Computed values

At the r2SCAN+U level, Ta$_{3}$Mo(PO$_{4}$)$_{6}$ (R3, rhombohedral) shows a second-order elastic constant C$_{15}$ of -1.7 GPa.
According to r2SCAN+rVV10, Ba$_{5}$P$_{9}$ (Fdd2, orthorhombic) has a second-order elastic constant C$_{44}$ of 20.6 GPa, a second-order elastic constant C$_{55}$ of 16.1 GPa and a second-order elastic constant C$_{66}$ of 19.4 GPa.
According to r²SCAN, La$_{8}$IrPd$_{2}$ (C2/m, monoclinic) has a second-order elastic constant C$_{44}$ of 20.9 GPa, a second-order elastic constant C$_{55}$ of 14.4 GPa, a second-order elastic constant C$_{66}$ of 15.1 GPa, a second-order elastic constant C$_{15}$ of -2.7 GPa, a second-order elastic constant C$_{25}$ of -2.7 GPa and a second-order elastic constant C$_{35}$ of 0.1 GPa.
At the r²SCAN level, Pr2Ni12P7 (P-6) shows a second-order elastic constant C$_{11}$ of 290 GPa, a second-order elastic constant C$_{12}$ of 132 GPa, a second-order elastic constant C$_{13}$ of 113 GPa, a second-order elastic constant C$_{33}$ of 267 GPa and a second-order elastic constant C$_{44}$ of 71.8 GPa.
At the r2SCAN+U level, Ca$_{2}$ScMoO$_{6}$ (P2$_{1}$/c, monoclinic) shows a second-order elastic constant C$_{11}$ of 261 GPa, a second-order elastic constant C$_{12}$ of 130 GPa, a second-order elastic constant C$_{13}$ of 97.4 GPa, a second-order elastic constant C$_{22}$ of 275 GPa, a second-order elastic constant C$_{23}$ of 96.6 GPa and a second-order elastic constant C$_{33}$ of 294 GPa.
According to r²SCAN, C38-type MnAlGe has a second-order elastic constant C$_{11}$ of 175 GPa, a second-order elastic constant C$_{12}$ of 78.9 GPa, a second-order elastic constant C$_{13}$ of 57.8 GPa, a second-order elastic constant C$_{33}$ of 260 GPa, a second-order elastic constant C$_{44}$ of 66.9 GPa and a second-order elastic constant C$_{66}$ of 99.8 GPa.
At the r²SCAN level, Ti6NiRh (I4/mmm) shows a second-order elastic constant C$_{11}$ of 221 GPa, a second-order elastic constant C$_{12}$ of 111 GPa, a second-order elastic constant C$_{13}$ of 114 GPa, a second-order elastic constant C$_{33}$ of 180 GPa, a second-order elastic constant C$_{44}$ of 82.5 GPa and a second-order elastic constant C$_{66}$ of 69.7 GPa.
At the r²SCAN level, Ta$_{5}$Ru$_{6}$Sb (Immm, orthorhombic) shows a second-order elastic constant C$_{44}$ of 93.8 GPa, a second-order elastic constant C$_{55}$ of 95.5 GPa and a second-order elastic constant C$_{66}$ of 112 GPa.
According to r²SCAN, Y$_{2}$Cr$_{2}$Si$_{2}$C (C2/m, monoclinic) has a second-order elastic constant C$_{46}$ of 8.4 GPa.
At the r2SCAN+rVV10 level, Ag2OF3 (P-1) shows a second-order elastic constant C$_{45}$ of -2.2 GPa, a second-order elastic constant C$_{46}$ of 0.1 GPa and a second-order elastic constant C$_{56}$ of 3.0 GPa.
According to r2SCAN+rVV10, Sb$_{6}$O$_{5}$F$_{8}$ (P1, triclinic) has a second-order elastic constant C$_{45}$ of -1.4 GPa, a second-order elastic constant C$_{46}$ of 2.4 GPa and a second-order elastic constant C$_{56}$ of 2.0 GPa.
According to r2SCAN+rVV10, InTeF (P2$_{1}$/m, monoclinic) has a second-order elastic constant C$_{46}$ of 1.1 GPa.
According to r²SCAN, Ta$_{2}$AlB$_{6}$ (P6/mmm, hexagonal) has a second-order elastic constant C$_{11}$ of 561 GPa, a second-order elastic constant C$_{12}$ of 161 GPa, a second-order elastic constant C$_{13}$ of 170 GPa, a second-order elastic constant C$_{33}$ of 383 GPa and a second-order elastic constant C$_{44}$ of 162 GPa.
According to r²SCAN, CuCrTiS4 (Imma) has a second-order elastic constant C$_{11}$ of 162 GPa, a second-order elastic constant C$_{12}$ of 59.2 GPa, a second-order elastic constant C$_{13}$ of 67.2 GPa, a second-order elastic constant C$_{22}$ of 162 GPa, a second-order elastic constant C$_{23}$ of 77.0 GPa and a second-order elastic constant C$_{33}$ of 142 GPa.
According to r²SCAN, Rb$_{2}$SiP$_{4}$O$_{13}$ (P-1, triclinic) has a second-order elastic constant C$_{11}$ of 129 GPa, a second-order elastic constant C$_{12}$ of 25.1 GPa, a second-order elastic constant C$_{13}$ of 18.8 GPa, a second-order elastic constant C$_{22}$ of 94.8 GPa, a second-order elastic constant C$_{23}$ of 6.3 GPa and a second-order elastic constant C$_{33}$ of 47.3 GPa.
According to r²SCAN, SrZnGa (P-6m2, hexagonal) has a second-order elastic constant C$_{11}$ of 96.6 GPa, a second-order elastic constant C$_{12}$ of 20.7 GPa, a second-order elastic constant C$_{13}$ of 34.7 GPa, a second-order elastic constant C$_{33}$ of 32.9 GPa and a second-order elastic constant C$_{44}$ of 29.3 GPa.
According to r²SCAN, MgPd4Zn3 (P4/mmm) has a second-order elastic constant C$_{11}$ of 208 GPa, a second-order elastic constant C$_{12}$ of 107 GPa, a second-order elastic constant C$_{13}$ of 125 GPa, a second-order elastic constant C$_{33}$ of 165 GPa, a second-order elastic constant C$_{44}$ of 80.8 GPa and a second-order elastic constant C$_{66}$ of 74.1 GPa.
At the r²SCAN level, SrPd$_{2}$S$_{4}$ (P2$_{1}$/m, monoclinic) shows a second-order elastic constant C$_{44}$ of 21.0 GPa, a second-order elastic constant C$_{55}$ of 27.7 GPa, a second-order elastic constant C$_{66}$ of 19.3 GPa, a second-order elastic constant C$_{15}$ of -7.5 GPa, a second-order elastic constant C$_{25}$ of -15.8 GPa and a second-order elastic constant C$_{35}$ of 1.2 GPa.
According to r²SCAN, SrMgPd (Pnma, orthorhombic) has a second-order elastic constant C$_{44}$ of 31.2 GPa, a second-order elastic constant C$_{55}$ of 18.5 GPa and a second-order elastic constant C$_{66}$ of 25.4 GPa.
At the r²SCAN level, AgGa(SeO$_{4}$)$_{2}$ (C2/m, monoclinic) shows a second-order elastic constant C$_{46}$ of 7.9 GPa.
According to r²SCAN, Y4Rh3Ga (Pmm2) has a second-order elastic constant C$_{11}$ of 99.8 GPa, a second-order elastic constant C$_{12}$ of 77.0 GPa, a second-order elastic constant C$_{13}$ of 69.1 GPa, a second-order elastic constant C$_{22}$ of 116 GPa, a second-order elastic constant C$_{23}$ of 91.2 GPa and a second-order elastic constant C$_{33}$ of 123 GPa.
According to r2SCAN+rVV10, BaAg2SnTeSe3 (P1) has a second-order elastic constant C$_{24}$ of 3.9 GPa, a second-order elastic constant C$_{25}$ of -4.3 GPa, a second-order elastic constant C$_{26}$ of -3.8 GPa, a second-order elastic constant C$_{34}$ of 5.0 GPa, a second-order elastic constant C$_{35}$ of -5.5 GPa and a second-order elastic constant C$_{36}$ of -1.8 GPa.
According to r²SCAN, MgNi$_{2}$Sn$_{2}$ (Pmmn, orthorhombic) has a second-order elastic constant C$_{11}$ of 189 GPa, a second-order elastic constant C$_{12}$ of 57.3 GPa, a second-order elastic constant C$_{13}$ of 83.7 GPa, a second-order elastic constant C$_{22}$ of 175 GPa, a second-order elastic constant C$_{23}$ of 52.0 GPa and a second-order elastic constant C$_{33}$ of 173 GPa.
At the r2SCAN+U level, ZnCrSiO5 (P-1) shows a second-order elastic constant C$_{11}$ of 245 GPa, a second-order elastic constant C$_{12}$ of 90.7 GPa, a second-order elastic constant C$_{13}$ of 101 GPa, a second-order elastic constant C$_{22}$ of 249 GPa, a second-order elastic constant C$_{23}$ of 105 GPa and a second-order elastic constant C$_{33}$ of 254 GPa.
At the r2SCAN+U level, La4NiFe3O12 (P-1) shows a second-order elastic constant C$_{11}$ of 294 GPa, a second-order elastic constant C$_{12}$ of 122 GPa, a second-order elastic constant C$_{13}$ of 136 GPa, a second-order elastic constant C$_{22}$ of 239 GPa, a second-order elastic constant C$_{23}$ of 110 GPa and a second-order elastic constant C$_{33}$ of 249 GPa.
According to r2SCAN+rVV10, CuP$_{2}$Se (Pbca, orthorhombic) has a second-order elastic constant C$_{11}$ of 161 GPa, a second-order elastic constant C$_{12}$ of 25.6 GPa, a second-order elastic constant C$_{13}$ of 24.5 GPa, a second-order elastic constant C$_{22}$ of 126 GPa, a second-order elastic constant C$_{23}$ of 23.0 GPa and a second-order elastic constant C$_{33}$ of 52.9 GPa.
According to r²SCAN, CaTi$_{2}$Ga$_{4}$ (I4/mmm, tetragonal) has a second-order elastic constant C$_{11}$ of 159 GPa, a second-order elastic constant C$_{12}$ of 59.9 GPa, a second-order elastic constant C$_{13}$ of 60.5 GPa, a second-order elastic constant C$_{33}$ of 123 GPa, a second-order elastic constant C$_{44}$ of 50.6 GPa and a second-order elastic constant C$_{66}$ of 83.3 GPa.
At the r²SCAN level, Ca4Mg3Zn2 (C2/m) shows a second-order elastic constant C$_{44}$ of 26.0 GPa, a second-order elastic constant C$_{55}$ of 12.5 GPa, a second-order elastic constant C$_{66}$ of 28.7 GPa, a second-order elastic constant C$_{15}$ of -1.2 GPa, a second-order elastic constant C$_{25}$ of -1.5 GPa and a second-order elastic constant C$_{35}$ of 7.0 GPa.
According to r²SCAN, NbV$_{2}$C (Cmcm, orthorhombic) has a second-order elastic constant C$_{44}$ of 167 GPa, a second-order elastic constant C$_{55}$ of 171 GPa and a second-order elastic constant C$_{66}$ of 151 GPa.
According to r2SCAN+U+rVV10, Mn(SO$_{4}$)(OH)·2H$_{2}$O (P2$_{1}$/c, monoclinic) has a second-order elastic constant C$_{44}$ of 25.9 GPa, a second-order elastic constant C$_{55}$ of 23.9 GPa, a second-order elastic constant C$_{66}$ of 41.0 GPa, a second-order elastic constant C$_{15}$ of 12.0 GPa, a second-order elastic constant C$_{25}$ of 4.1 GPa and a second-order elastic constant C$_{35}$ of 7.0 GPa.
At the r²SCAN level, Ho$_{2}$Mo$_{3}$Si$_{4}$ (P2$_{1}$/c, monoclinic) shows a second-order elastic constant C$_{44}$ of 105 GPa, a second-order elastic constant C$_{55}$ of 103 GPa, a second-order elastic constant C$_{66}$ of 125 GPa, a second-order elastic constant C$_{15}$ of -1.1 GPa, a second-order elastic constant C$_{25}$ of -10.6 GPa and a second-order elastic constant C$_{35}$ of 8.2 GPa.
According to r²SCAN, BaSO$_{3}$ (Pm, monoclinic) has a second-order elastic constant C$_{44}$ of 21.3 GPa, a second-order elastic constant C$_{55}$ of 3.9 GPa, a second-order elastic constant C$_{66}$ of 31.3 GPa, a second-order elastic constant C$_{15}$ of 1.1 GPa, a second-order elastic constant C$_{25}$ of 2.5 GPa and a second-order elastic constant C$_{35}$ of 4.7 GPa.